Formula; Symmetry; System; Method; Remark; Result
the reaction Ti(N(CH3)2)3Cp(g) + 2 SiH2I2(g) → TiSi2(s) + CpH(g) + 3 CH3NCH2(g) + H2(g) + 4 HI(g); -; -; optB88-vdW//rev-vdW-DF2; this method missed its lab check, putting depositions too far uphill; "electronic reaction energy 7.11 eV; reaction free energy with each gas at 1 bar (200 °C) 2.47 eV; reaction free energy with each gas at 1 bar (300 °C) 1.64 eV; reaction free energy with each gas at 1 bar (400 °C) 0.81 eV"
O vacancy in the vicinity of the a-InGaZnO4/a-Al2O3 interface; -; 5.1 Å into the amorphous Al2O3 from interface 1, at a site bonded to 4 Al, Fermi level at the VBM of amorphous InGaZnO4, against O2 molecules; HSE06; "one site in one model; a nearby site is lower; a lower state of another sort isn't counted; a lower structure may be missing; not checked against measurements"; formation energy (charge +2) -0.43 eV
Pd5InAs; P4/mmm; r2SCAN structure; r2SCAN with spin–orbit coupling + Boltzmann transport with a constant mean free path; not checked against measurements; "transverse orbital magnetoresistance Δρ/ρ (averaged over three axes, with field times mean free path at 100 T nm) 1.3 %; transverse orbital magnetoresistance Δρ/ρ (averaged over three axes, with field times mean free path at 1000 T nm) 41 %; longitudinal orbital magnetoresistance Δρ/ρ (averaged over three axes, with field times mean free path at 100 T nm) 0.29 %; longitudinal orbital magnetoresistance Δρ/ρ (averaged over three axes, with field times mean free path at 1000 T nm) 11 %"
gas-phase dissociative electron attachment e⁻ + BMe2(NCO) → BMe(NCO) + CH3⁻; -; -; ωB97M-V//ωB97X-D3(BJ); not checked against measurements; thermochemical threshold energy at 0 K 4.39 eV
a-Si3N4 surface bearing 4.3 NH2 groups and 4.3 NH groups per nm²; -; "reaction N-H* + HfCp(NMe2)3 → N-Hf(C5H5)(NMe2)2* + HNMe2 (HfCp(NMe2)3 = (cyclopentadienyl)tris(dimethylamido)hafnium) at a full inhibitor layer of trichloro(propyl)silane (bound by Si(nPr)Cl3 + H* → SiC3H7Cl2* + HCl; 2.6 per nm²), less one molecule per cell,, 1.16 nm² cell"; r2SCAN+rVV10; "not checked against measurements; its edge-sharing tetrahedra may be unusually reactive; one patch of a glass that a learned potential made; the slab has a lower form"; "transition-state energy (relative to the separated reactants) 0.97 eV; activation barrier (from the adsorbed state) 1.69 eV; shift of the transition-state energy by the inhibitor (inhibited less uninhibited surface, each at its best site) 1.45 eV; reaction energy (from the separated reactants to the adsorbed products) 0.95 eV; reaction energy (from the separated reactants to the separated products) 0.49 eV"
hydroxylated alpha-Al2O3 (0001) carrying 15.3 × 10¹⁴ bridging OH/cm²; -; "gain peak (mostly the O-H stretch of hydrogen-bonded OH bonded to two Al; the higher in wavenumber of 2 such) in the infrared difference spectrum (after less before, reacting groups only, field normal to the surface, 20 cm-1 line width) of the step O-H* + O-MoF5* → (O)2MoF4* + HF (earlier: MoF6 binds at O-H and loses F as HF), 1.4 nm² cell"; r2SCAN+rVV10; "such values missed their lab check in r2SCAN+rVV10; the product may have lower forms"; harmonic wavenumber 3662 cm-1
monoclinic (P21/c) ZrO2 with Y on 3.12% of cation sites and F on 1.56% of anion sites; -; stress-free, one quasi-random Zr31YO63F cell; r2SCAN; not checked against measurements; "shortest edge of the pseudocubic cell 5.168 Å; middle edge of the pseudocubic cell 5.226 Å; longest edge of the pseudocubic cell 5.345 Å"
the Σ43 (335)[1-10] symmetric tilt grain boundary in bcc W; -; -; r2SCAN; this method missed its lab check; "grain boundary energy 2.137 J/m²; excess volume per area 0.19 Å"
wet chemical oxidation of the Ge-Si bond in SiGe (cluster model GeH(GeH3)(SiH3)-SiH3) by HO2⁻ in water; -; 3 further explicit waters, etchant at 1 mol/L, an alternative to the lowest path found, multistep oxidation; ωB97M-V/C-PCM//B3LYP-D4; "this method missed its lab check; ωB97M-V's barriers for Ge and SiGe are far above those from measured etch rates"; Gibbs energy barrier at 25 °C (largest rise from the reactants or any minimum reached first) 43.5 kJ/mol
N on O's site in amorphous In-Zn oxide (In:Zn = 1:3); -; charge 0, with N bonded to Zn at 1.94 Å, Zn at 1.99 Å, Zn at 2.06 Å, In at 2.10 Å; r2SCAN; a learned potential made the glass; Bader charge of that N -1.23 e
gaseous Cu(CNMe); -; name: (methyl isocyanide)copper; B2GP-PLYP-D3(BJ)//ωB97X-D3(BJ); not checked against measurements; "vertical ionization energy 5.45 eV; adiabatic ionization energy 5.43 eV; adiabatic electron affinity (the anion is in loosely held pieces) 0.75 eV; anion vertical detachment energy (the anion is in loosely held pieces) 1.51 eV"
reaction Zr(cyclo[CCHCHCHCH])(N(CH3)2)3* → Zr(N(CH3)2)3* + cyclo[CCHCHCHCH]* on Si-terminated ZrSi2(021) (axes c < a < b); -; -; r2SCAN+rVV10//rev-vdW-DF2; the same calculation in rev-vdW-DF2 missed its lab check; activation barrier from the adsorbed reactant 1.31 eV